crystal, symmetry, case, functional, remark, result
nickel (Ni), Fm-3m, "migration of the Br interstitial, ferromagnetic, 1 bar Br2, assuming a dilute solution and no compound formation", PBEsol + harmonic transition-state theory on rescaled RPBE geometries and vibrations, "not checked against measurements; the small cell strains the interstitial, raising its energy; the small cell strains the saddle, raising its energy", log10 of the permeability in atoms/(m s) (100 °C) -73.7; log10 of the permeability in atoms/(m s) (400 °C) -33.1; log10 of the permeability in atoms/(m s) (800 °C) -14.2
F⁻-containing aqueous H2O2 oxidation of SiF3-CH2SiH3 at its Si-C bond (cluster model of SiC or SiCO), -, "microsolvated by 3 additional waters, 1 M etchant with its components preassociated, oxidation via a stepwise route", ωB97M-V/SMD//B3LYP-D4, this method missed its lab check, electronic energy of the reactant complex relative to the separated reactants -23.2 kJ/mol; electronic energy of the first intermediate relative to the separated reactants (adduct) -72.5 kJ/mol; electronic energy of the second transition state relative to the separated reactants (Si-O forms and 2 H transfers) -16.3 kJ/mol; electronic energy of the second intermediate relative to the separated reactants (adduct) -24.0 kJ/mol; electronic energy of the product complex relative to the separated reactants -400.4 kJ/mol
tungsten (W), Im-3m, "foreign Sn atom on the (110) crystal face, unreconstructed vicinal (5 4 -1) surface, steps along [1-11], terrace width 11.6 Å, one Sn per 8.2 Å of step length, Sn substituting for a surface-layer W atom in the middle of the terrace", PBEsol, converged only to about 0.04 eV, change in the work function from the clean surface's -0.08 eV
"fluorinated β-Ga2O3(010), with 11.6 F per nm²", -, "reaction Ga(THF)2* + 3 F* → Ga vacancy + GaF3(THF)2(g) at a top Ga atom (originally bonded to 3 F and 2 O), 1.37 nm² cell", rev-vdW-DF2//r2SCAN+rVV10, "not checked against measurements; a state may be metastable; the surface is metastable, as it has a lower form", desorption energy of the etch product 3.72 eV
"second transition state in the aqueous cleavage of the Si-Si bond of SiH-Si at a corner of a ten-atom cage cut from silicon and capped with H, as on a (111) face (a cluster model of silicon) by water (helped by NH3)", -, "3 further explicit waters, etchant at 1 mol/L, direct path with no adduct; at this point: H transfer", ωB97M-V/SMD//B3LYP-D4, -, intrinsic atomic orbital charge on the central Si 0.70 e; intrinsic atomic orbital charge on the leaving Si -0.08 e
"a rearranged form of bare C54-TiSi2(001), after adsorbing 11.5 N per nm²", -, 1.57 nm² cell, r2SCAN+rVV10, "a rebuilt layer, which a real surface needn't reach; from a provisional projection", mean ICOHP of the intact back bonds to Si before the modification (lifted surface Ti bonded to 4 N of the added atoms) -2.68 eV; mean ICOHP of the intact back bonds to Si after the modification (lifted surface Ti bonded to 4 N of the added atoms) -0.35 eV
amorphous indium gallium oxide with an atomic In:Ga ratio of 3:1, -, "In atom (bonded to 5 O and 1 H; to 6 O without the defect; 1.94 Å from the defect) at interstitial H (charge -1; as H on metal; nearest metals In at 1.9 Å, In at 1.9 Å, In at 2.4 Å, In at 3.1 Å and In at 3.2 Å)", HSE06 on r2SCAN geometries, "such values missed their lab check, which had only other elements; a learned potential made the glass; usually not the lowest form at this charge", quadrupole coupling C_Q of ¹¹⁵In 169 MHz
gaseous GaCpMe2, -, name: (cyclopentadienyl)dimethylgallium, G0W0@ωB97X-D3(BJ)//ωB97X-D3(BJ), not checked against measurements, "binding energy of occupied level 2 (counted from the highest, with levels of like energy grouped) 10.0 eV; binding energy of occupied level 3 (counted from the highest, with levels of like energy grouped) 11.6 eV; binding energy of occupied level 4 (counted from the highest, with levels of like energy grouped) 12.9 eV; binding energy of occupied level 5 (counted from the highest, with levels of like energy grouped) 13.4 eV; binding energy of occupied level 6 (counted from the highest, with levels of like energy grouped) 13.7 eV; binding energy of occupied level 7 (counted from the highest, with levels of like energy grouped) 13.9 eV"
germanium (Ge), -, "substitutional As dopant paired with a F interstitial (As_Ge–F_i), at the measured lattice, charge 0, C3v symmetry, local vibrational mode: the only one, mainly a stretch of Ge-F", PBEsol, the cell may be too small, "harmonic wavenumber (64-site cell, one k-point) 313 cm-1"
aqueous Si-O scission with H3PO4 as the etching species (SiF3-OSiF3 cluster for SiO2), -, "explicit solvation by 3 further H2O, 1 mol dm⁻³ etchant, by an associative mechanism", ωB97M-V/C-PCM//B3LYP-D4, this method missed its lab check, Gibbs energy of the product complex relative to the separated reactants (25 °C) 34.6 kJ/mol
Ga interstitial near the amorphous HfO2/amorphous In3GaZn2O8 interface, -, "3.5 Å into the amorphous HfO2 from interface 1, bonded to 5 O at charge +3, bonded to 1 Hf + 3 O at charge +1", HSE06, one site in one model; this method missed its lab check, isotropic Ga-69 hyperfine coupling of the atom with the most spin (charge state +2) 4071.6 MHz
antiparallel bilayer of boron phosphide in Ab Ac stacking, -, "atomic planes listed from the bottom, A/B/C for anions and a/b/c for cations", HSE06-D3(BJ) on r2SCAN+rVV10 geometries, "not checked against measurements; sensitive to the layer spacing, which this method didn't relax", energy relative to Ab Ba stacking -6.18 meV per unit cell